Computed values

| formula | space group | system | experiment | method | remark | mean electron mass [electron masses] |
|---|---|---|---|---|---|---|
| GaAl2As3 | P3m1 | - | - | DFT (PBE) | - | 0.07 |
| GaB2PAs2 | P3m1 | - | - | DFT (PBEsol) | - | 0.32 |
| gallium(III) phosphide | R-3m | at 12 GPa | GaP (F-43m): electron mass 0.25 m_e (n-type, cyclotron mass, B along [100], pulsed-field cyclotron resonance) | DFT (PBEsol) | - | 0.26 |
| Pb3HfSn2O9 | Cmmm | at 6 GPa | - | r2SCAN meta-GGA | doubtful | 0.31 |